- YSn3 (Fm-3m, No. 225), at the lattice parameters of YCd3: DFT (PBEsol) (remark: doubtful) avg. Fermi velocity vF 6.244 10⁵ m/s
- FeCoAgPb (F-43m), at 12 GPa: DFT (PBE) avg. Fermi velocity vF 3.896 10⁵ m/s, maximum spin magnetic moment on a single atom 2.833 μB
- Ag (Im-3m, No. 229): DFT (PBE) avg. Fermi velocity vF 13.65 10⁵ m/s
- In3Ga (Cmmm), -3% biaxial strain in the (100) plane: DFT (PBE) (remark: doubtful) avg. Fermi velocity vF 11.10 10⁵ m/s
- In2SbBi (P4mm, No. 99), P = 6 GPa: revPBE (remark: doubtful) avg. Fermi velocity vF 7.572 10⁵ m/s
- L21 MnFe2Al: AM05 avg. Fermi velocity vF 1.221 10⁵ m/s, maximum spin magnetic moment on a single atom 2.319 μB
- Cu3In (P-3m1, No. 164), P = 6 GPa: WC avg. Fermi velocity vF 8.875 10⁵ m/s
- hcp Mg (P6_3/mmc, No. 194): LDA+SOC avg. Fermi velocity vF 10.09 10⁵ m/s
- IrCo (R-3m, No. 166): DFT (PBEsol) (remark: not the ground state) avg. Fermi velocity vF 3.985 10⁵ m/s, spin polarization near EF -5.90 %, maximum spin magnetic moment on a single atom 1.290 μB
- L12 Au3Cu, [001] axis strained uniaxially by -1%: DFT (PBEsol) avg. Fermi velocity vF 8.251 10⁵ m/s, strain-induced change in total energy 0.254 meV per atom, longitudinal stress in uniaxial tension (+) or compression (−) -0.597 GPa
- IrAuAg2 (Pmm2, No. 25): DFT (PBEsol) (remark: doubtful) avg. Fermi velocity vF 4.170 10⁵ m/s
- CuInO2 (P4mm, No. 99): PBE+D3(BJ) (remark: doubtful) avg. Fermi velocity vF 5.665 10⁵ m/s